Compound & Space group & Functional & Result \\
\hline
MnSe3O9 & Cc & r2SCAN+U & CBM effective mass 6.30 mₑ \\
Ca2TiSiO6 & Fm-3m & r2SCAN shifted to the HSE06 gap & refractive index extrapolated to infinite wavelength 2.07; high-frequency dielectric constant ε_∞ 4.28; n(589 nm) 2.12; ν_d 26; photon energy at which the direct absorption coefficient reaches 1 μm⁻¹ 4.26 eV; calculated absorption onset energy minus bandgap 0.19 eV \\